Calculated properties

compound, system, method, remark, result
low-density a-InGaZnO4 (ρ = 5.24 g/cm³), "In atom (bonded to 5 O at 2.09 to 2.25 Å), quenched sample no. 2, free of defects", r²SCAN with semicore states, "such values missed their lab check, which had only other elements; a learned potential made the glass", indium-115 quadrupolar coupling C_Q 275 MHz
"amorphous multicomponent oxide with In, Ga and Zn cations in a mole ratio of 5:1:6", "In atom (bonded to 5 O; 3.02 Å from the defect) at interstitial H (charge -1; as a hydroxyl; nearest metals Zn at 2.4 Å, Ga at 2.5 Å, Zn at 2.6 Å, In at 2.8 Å and In at 3.0 Å)", LAK on r²SCAN geometries, "such values missed their lab check, which had only other elements; a learned potential made the glass; it may ionize in a larger cell; metals trap two of the electrons, and in HSE06 such forms are almost never as stable as charge +1", indium-115 quadrupolar coupling C_Q 224 MHz
amorphous In-Ga-Zn oxide (In:Ga:Zn = 10:1:1), "In atom (neighbours O at 2.01, 2.05, 2.08, 2.26 and 2.34 Å; nearest metal In at 3.27 Å; 2.51 Å from the defect) at an O vacancy (charge +2; the missing O was bonded to 3 In and 1 Zn; nearest metals In at 2.5 Å, In at 2.5 Å, In at 2.6 Å, Zn at 2.7 Å and In at 3.3 Å)", LAK on r²SCAN geometries, "such values missed their lab check, which had only other elements; a learned potential made the glass; the sign means little, as η is near 1", indium-115 quadrupolar coupling C_Q -270 MHz; EFG asymmetry parameter η 0.98
"amorphous multicomponent oxide with In, Ga and Zn cations in a mole ratio of 2:1:1", "In atom (bonded to 5 O; 3.94 Å from the defect) at interstitial H (charge -1; as a hydroxyl; nearest metals Zn at 2.4 Å, Ga at 2.9 Å, In at 2.9 Å, In at 2.9 Å and In at 3.0 Å)", DFT (r2SCAN), "such values missed their lab check, which had only other elements; a learned potential made the glass; it may ionize in a larger cell; metals trap two of the electrons, and in HSE06 such forms are almost never as stable as charge +1", indium-115 quadrupolar coupling C_Q -320 MHz; EFG asymmetry parameter η 0.17